Calculated properties

Hg2Tl7 in P-3m1, No. 164 / r2SCAN / mean atomic volume: 29.3 Å³ per atom
Ni2Zn2Ge in P-3m1, No. 164 / PBEsol / calculated energy gap: 0.00 eV